Simulation summary

- amorphous In2O3, In atom (bonded to 6 O; 2.62 Å from the defect) at interstitial H (charge -1; as a hydroxyl; nearest metals In at 2.5 Å, In at 2.6 Å, In at 2.8 Å, In at 2.9 Å and In at 3.0 Å): DFT (r2SCAN) (remark: not checked against measurements; a learned potential made the glass; it may ionize in a larger cell; metals trap two of the electrons, and in HSE06 such forms are almost never as stable as charge +1; includes a lasting rearrangement of the glass; without the cell's charged background, about 0.2 eV higher per unit of positive charge; with the core hole its sign may differ) initial-state indium 1s core-electron binding energy minus its mean value in the film without defects -0.20 eV, initial-state In 1s core-level shift (CLS) from the same atom's binding energy in the pristine structure -0.43 eV
- a-InGaZnO (In:Ga:Zn = 2:3:1), In atom (bonded to 6 O; 2.65 Å from the defect) at interstitial H (charge -1; as a hydroxyl; nearest metals Zn at 2.3 Å, Ga at 2.5 Å, In at 2.7 Å, In at 3.0 Å and Ga at 3.1 Å): DFT (r2SCAN) (remark: not checked against measurements; a learned potential made the glass; it may ionize in a larger cell; metals trap two of the electrons, and in HSE06 such forms are almost never as stable as charge +1; includes a lasting rearrangement of the glass; without the cell's charged background, about 0.2 eV higher per unit of positive charge; with the core hole its sign may differ) initial-state indium 1s core-electron binding energy minus its mean value in the film without defects -0.28 eV, initial-state In 1s core-level shift (CLS) from the same atom's binding energy in the pristine structure -0.13 eV
- amorphous In-Zn oxide (In:Zn = 1:1), In atom (bonded to 5 O; to 6 O without the defect; 2.85 Å from the defect) at an O vacancy holding two H (charge 0; as two H on metals; the missing O was bonded to 3 In and 1 Zn; nearest metals Zn at 1.9 Å, In at 2.1 Å, In at 2.2 Å, In at 2.8 Å and In at 3.0 Å): DFT (r2SCAN) (remark: not checked against measurements; a learned potential made the glass; with the core hole its sign may differ) initial-state indium 1s core-electron binding energy minus its mean value in the film without defects 0.29 eV, initial-state In 1s core-level shift (CLS) from the same atom's binding energy in the pristine structure 0.16 eV
- a-InGaZnO (In:Ga:Zn = 10:1:1), In atom (bonded to 5 O; 3.82 Å from the defect) at an O vacancy holding one H (charge +1; as H on metal; the missing O was bonded to 2 In and 1 Ga; nearest metals In at 1.8 Å, In at 2.2 Å, Ga at 2.8 Å, In at 3.2 Å and In at 3.6 Å): DFT (r2SCAN) (remark: not checked against measurements; a learned potential made the glass; without the cell's charged background, about 0.2 eV higher per unit of positive charge; with the core hole its sign may differ) initial-state indium 1s core-electron binding energy minus its mean value in the film without defects 0.09 eV, initial-state In 1s core-level shift (CLS) from the same atom's binding energy in the pristine structure 0.17 eV
- amorphous InGaO_x (In/Ga = 1/1), In atom (bonded to 5 O; to 6 O without the defect; 3.81 Å from the defect) at an O vacancy holding two H (charge 0; as two H on metals; the missing O was bonded to 3 In and 1 Ga; nearest metals In at 1.9 Å, In at 2.1 Å, Ga at 2.4 Å, In at 2.5 Å and In at 3.9 Å): DFT (r2SCAN) (remark: not checked against measurements; a learned potential made the glass; with the core hole its sign may differ) initial-state indium 1s core-electron binding energy minus its mean value in the film without defects 0.24 eV, initial-state In 1s core-level shift (CLS) from the same atom's binding energy in the pristine structure 0.03 eV
- a-InGaZnO (In:Ga:Zn = 2:1:3), In atom (bonded to 6 O; 2.48 Å from the defect) at interstitial H (charge +1; as a hydroxyl; nearest metals In at 2.5 Å, Zn at 2.6 Å, In at 2.6 Å, Zn at 2.7 Å and Zn at 2.8 Å): DFT (r2SCAN) (remark: not checked against measurements; a learned potential made the glass; without the cell's charged background, about 0.2 eV higher per unit of positive charge; with the core hole its sign may differ) initial-state indium 1s core-electron binding energy minus its mean value in the film without defects -0.05 eV, initial-state In 1s core-level shift (CLS) from the same atom's binding energy in the pristine structure 0.13 eV
- amorphous InGaO_x (In/Ga = 3/1), In atom (bonded to 5 O; to 6 O without the defect; 3.38 Å from the defect) at interstitial H (charge -1; as H on metal; nearest metals In at 1.7 Å, In at 2.0 Å, In at 3.0 Å, In at 3.3 Å and In at 3.4 Å): DFT (r2SCAN) (remark: not checked against measurements; a learned potential made the glass; usually not the lowest form at this charge; without the cell's charged background, about 0.2 eV higher per unit of positive charge; with the core hole its sign may differ) initial-state indium 1s core-electron binding energy minus its mean value in the film without defects 0.43 eV, initial-state In 1s core-level shift (CLS) from the same atom's binding energy in the pristine structure -0.03 eV
- amorphous InGaO_x (In/Ga = 2/1), In atom (neighbours O at 2.12, 2.17, 2.20, 2.23 and 2.48 Å; H at 1.83 Å; nearest metal In at 3.23 Å; 1.83 Å from the defect) at interstitial H (charge -1; as H on metal; nearest metals In at 1.8 Å, In at 2.0 Å, In at 3.0 Å, In at 3.4 Å and Ga at 3.5 Å): DFT (r2SCAN) (remark: not checked against measurements; a learned potential made the glass; usually not the lowest form at this charge; includes a lasting rearrangement of the glass; without the cell's charged background, about 0.2 eV higher per unit of positive charge; with the core hole its sign may differ) initial-state indium 1s core-electron binding energy minus its mean value in the film without defects 0.29 eV, initial-state In 1s core-level shift (CLS) from the same atom's binding energy in the pristine structure 0.18 eV
- a-InGaZnO (In:Ga:Zn = 4:1:1), In atom (bonded to 6 O; 3.28 Å from the defect) at interstitial H (charge +1; as a hydroxyl; nearest metals In at 2.5 Å, In at 2.5 Å, In at 2.8 Å, In at 3.0 Å and In at 3.3 Å): DFT (r2SCAN) (remark: not checked against measurements; a learned potential made the glass; without the cell's charged background, about 0.2 eV higher per unit of positive charge; with the core hole its sign may differ) initial-state indium 1s core-electron binding energy minus its mean value in the film without defects 0.09 eV, initial-state In 1s core-level shift (CLS) from the same atom's binding energy in the pristine structure 0.04 eV
- amorphous InZnO_x (In/Zn = 1/2), In atom (bonded to 6 O; 2.20 Å from the defect) at an O vacancy (charge +2; the missing O was bonded to 2 In and 2 Zn; nearest metals In at 2.2 Å, Zn at 2.2 Å, In at 2.3 Å, Zn at 2.8 Å and Zn at 3.4 Å): DFT (r2SCAN) (remark: not checked against measurements; a learned potential made the glass; without the cell's charged background, about 0.2 eV higher per unit of positive charge; with the core hole its sign may differ) initial-state indium 1s core-electron binding energy minus its mean value in the film without defects 0.16 eV, initial-state In 1s core-level shift (CLS) from the same atom's binding energy in the pristine structure -0.05 eV
- a-InGaZnO (In:Ga:Zn = 5:1:3), In atom (bonded to 6 O; 3.71 Å from the defect) at interstitial H (charge -1; as H on metal; nearest metals In at 1.8 Å, In at 2.0 Å, Zn at 2.5 Å, Zn at 2.7 Å and In at 2.9 Å): DFT (r2SCAN) (remark: not checked against measurements; a learned potential made the glass; usually not the lowest form at this charge; without the cell's charged background, about 0.2 eV higher per unit of positive charge; with the core hole its sign may differ) initial-state indium 1s core-electron binding energy minus its mean value in the film without defects -0.25 eV, initial-state In 1s core-level shift (CLS) from the same atom's binding energy in the pristine structure -0.06 eV
- a-InGaZnO (In:Ga:Zn = 1:3:2), In atom (neighbours O at 2.08, 2.09, 2.10, 2.13 and 2.22 Å; nearest metal Zn at 3.11 Å), quenched sample no. 6, free of defects: DFT (r2SCAN) (remark: not checked against measurements; a learned potential made the glass) initial-state indium 1s core-electron binding energy minus its mean value in the film without defects 0.01 eV
- a-InGaZnO (In:Ga:Zn = 3:1:1), In atom (bonded to 5 O; to 6 O without the defect; 2.65 Å from the defect) at interstitial H (charge +1; as a hydroxyl; nearest metals Zn at 2.3 Å, Zn at 2.5 Å, In at 2.6 Å, In at 2.8 Å and In at 2.8 Å): DFT (r2SCAN) (remark: not checked against measurements; a learned potential made the glass; includes a lasting rearrangement of the glass; without the cell's charged background, about 0.2 eV higher per unit of positive charge; with the core hole its sign may differ) initial-state indium 1s core-electron binding energy minus its mean value in the film without defects 0.18 eV, initial-state In 1s core-level shift (CLS) from the same atom's binding energy in the pristine structure 0.10 eV
- a-InGaZnO (In:Ga:Zn = 1:1:4), In atom (bonded to 4 O; 4.00 Å from the defect) at interstitial H (charge -1; as H on metal; nearest metals Zn at 1.6 Å, Zn at 1.7 Å, Ga at 3.0 Å, Ga at 3.1 Å and Zn at 3.6 Å): DFT (r2SCAN) (remark: not checked against measurements; a learned potential made the glass; usually not the lowest form at this charge; without the cell's charged background, about 0.2 eV higher per unit of positive charge; with the core hole its sign may differ) initial-state indium 1s core-electron binding energy minus its mean value in the film without defects 0.14 eV, initial-state In 1s core-level shift (CLS) from the same atom's binding energy in the pristine structure 0.09 eV
- a-InGaZnO (In:Ga:Zn = 5:1:6), In atom (bonded to 6 O; 2.65 Å from the defect) at interstitial H (charge +1; as a hydroxyl; nearest metals In at 2.6 Å, Zn at 2.7 Å, In at 2.8 Å, In at 2.8 Å and Ga at 2.9 Å): DFT (r2SCAN) (remark: not checked against measurements; a learned potential made the glass; without the cell's charged background, about 0.2 eV higher per unit of positive charge; with the core hole its sign may differ) initial-state indium 1s core-electron binding energy minus its mean value in the film without defects 0.17 eV, initial-state In 1s core-level shift (CLS) from the same atom's binding energy in the pristine structure 0.16 eV
- amorphous InZnO_x (In/Zn = 1/3), In atom (bonded to 5 O; 3.64 Å from the defect) at an O vacancy holding two H (charge +2; as one H on metal and a hydroxyl; the missing O was bonded to 3 In and 1 Zn; nearest metals Zn at 1.7 Å, In at 2.0 Å, In at 2.6 Å, In at 3.0 Å and In at 3.6 Å): DFT (r2SCAN) (remark: not checked against measurements; a learned potential made the glass; without the cell's charged background, about 0.2 eV higher per unit of positive charge; with the core hole its sign may differ) initial-state indium 1s core-electron binding energy minus its mean value in the film without defects -0.02 eV, initial-state In 1s core-level shift (CLS) from the same atom's binding energy in the pristine structure 0.11 eV
- amorphous In-Zn oxide (In:Zn = 2:1), In atom (bonded to 5 O; 3.49 Å from the defect) at interstitial H (charge -1; as a hydroxyl; nearest metals Zn at 2.5 Å, Zn at 2.6 Å, Zn at 2.6 Å, In at 2.7 Å and In at 2.8 Å): DFT (r2SCAN) (remark: not checked against measurements; a learned potential made the glass; it may ionize in a larger cell; metals trap two of the electrons, and in HSE06 such forms are almost never as stable as charge +1; without the cell's charged background, about 0.2 eV higher per unit of positive charge; with the core hole its sign may differ) initial-state indium 1s core-electron binding energy minus its mean value in the film without defects 0.03 eV, initial-state In 1s core-level shift (CLS) from the same atom's binding energy in the pristine structure -0.11 eV
- amorphous In-Ga-Zn oxide (In:Ga:Zn = 2:1:2), In atom (bonded to 5 O; 3.11 Å from the defect) at interstitial H (charge +1; as a hydroxyl; nearest metals Zn at 2.5 Å, In at 2.6 Å, In at 2.7 Å, Zn at 2.9 Å and In at 3.1 Å): DFT (r2SCAN) (remark: not checked against measurements; a learned potential made the glass; without the cell's charged background, about 0.2 eV higher per unit of positive charge; with the core hole its sign may differ) initial-state indium 1s core-electron binding energy minus its mean value in the film without defects 0.21 eV, initial-state In 1s core-level shift (CLS) from the same atom's binding energy in the pristine structure 0.01 eV
- amorphous In-Ga oxide (In:Ga = 1:5), In atom (bonded to 5 O; 3.75 Å from the defect) at an O vacancy (charge +2; the missing O was bonded to 3 Ga; nearest metals Ga at 2.1 Å, Ga at 2.5 Å, Ga at 2.8 Å, Ga at 3.1 Å and Ga at 3.2 Å): DFT (r2SCAN) (remark: not checked against measurements; a learned potential made the glass; without the cell's charged background, about 0.2 eV higher per unit of positive charge; with the core hole its sign may differ) initial-state indium 1s core-electron binding energy minus its mean value in the film without defects -0.16 eV, initial-state In 1s core-level shift (CLS) from the same atom's binding energy in the pristine structure -0.04 eV
- a-InGaZnO<sub>4</sub>, In atom (bonded to 6 O; 2.49 Å from the defect) at interstitial H (charge +1; as a hydroxyl; nearest metals Ga at 2.3 Å, In at 2.5 Å, Zn at 2.5 Å, In at 2.8 Å and In at 3.4 Å): DFT (r2SCAN) (remark: not checked against measurements; a learned potential made the glass; includes a lasting rearrangement of the glass; without the cell's charged background, about 0.2 eV higher per unit of positive charge; with the core hole its sign may differ) initial-state indium 1s core-electron binding energy minus its mean value in the film without defects -0.32 eV, initial-state In 1s core-level shift (CLS) from the same atom's binding energy in the pristine structure -0.21 eV
- amorphous In-Ga-Zn oxide (In:Ga:Zn = 3:2:1), In atom (neighbours O at 2.07, 2.10, 2.11, 2.11 and 2.26 Å; nearest metal Ga at 2.91 Å; 2.33 Å from the defect) at an O vacancy (charge +2; the missing O was bonded to 4 In; nearest metals In at 2.3 Å, In at 2.5 Å, In at 2.6 Å, In at 2.9 Å and In at 3.2 Å): DFT (r2SCAN) (remark: not checked against measurements; a learned potential made the glass; without the cell's charged background, about 0.2 eV higher per unit of positive charge; with the core hole its sign may differ) initial-state indium 1s core-electron binding energy minus its mean value in the film without defects 0.50 eV, initial-state In 1s core-level shift (CLS) from the same atom's binding energy in the pristine structure 0.92 eV
- a-InGaZnO (In:Ga:Zn = 2:1:1), In atom (neighbours O at 2.15, 2.15, 2.18, 2.25 and 2.39 Å; H at 1.84 Å; nearest metal Zn at 3.22 Å; 1.84 Å from the defect) at interstitial H (charge -1; as H on metal; nearest metals In at 1.8 Å, Ga at 1.9 Å, Ga at 2.7 Å, Ga at 3.2 Å and In at 3.2 Å): DFT (r2SCAN) (remark: not checked against measurements; a learned potential made the glass; the structure isn't a minimum in HSE06; usually not the lowest form at this charge; includes a lasting rearrangement of the glass; without the cell's charged background, about 0.2 eV higher per unit of positive charge; with the core hole its sign may differ) initial-state indium 1s core-electron binding energy minus its mean value in the film without defects 0.20 eV, initial-state In 1s core-level shift (CLS) from the same atom's binding energy in the pristine structure -0.07 eV
- amorphous InZnO_x (In/Zn = 1/5), In atom (bonded to 4 O and 1 H; to 4 O without the defect; 1.87 Å from the defect) at an O vacancy holding one H (charge -1; as H on metal; the missing O was bonded to 2 In and 1 Zn; nearest metals In at 1.7 Å, Zn at 1.8 Å, In at 2.6 Å, Zn at 2.8 Å and In at 3.0 Å): DFT (r2SCAN) (remark: not checked against measurements; a learned potential made the glass; it may ionize in a larger cell; metals trap two of the electrons, and in HSE06 such forms are almost never as stable as charge +1; without the cell's charged background, about 0.2 eV higher per unit of positive charge; with the core hole its sign may differ) initial-state indium 1s core-electron binding energy minus its mean value in the film without defects -0.13 eV, initial-state In 1s core-level shift (CLS) from the same atom's binding energy in the pristine structure -0.46 eV
- a-InGaZnO (In:Ga:Zn = 1:2:1), In atom (bonded to 6 O; 2.64 Å from the defect) at an O vacancy holding two H (charge +2; as one H on metal and a hydroxyl; the missing O was bonded to 1 In, 1 Ga and 1 Zn; nearest metals Zn at 1.9 Å, Ga at 2.1 Å, In at 2.9 Å, Ga at 3.3 Å and Ga at 3.3 Å): DFT (r2SCAN) (remark: not checked against measurements; a learned potential made the glass; without the cell's charged background, about 0.2 eV higher per unit of positive charge; with the core hole its sign may differ) initial-state indium 1s core-electron binding energy minus its mean value in the film without defects -0.15 eV, initial-state In 1s core-level shift (CLS) from the same atom's binding energy in the pristine structure -0.25 eV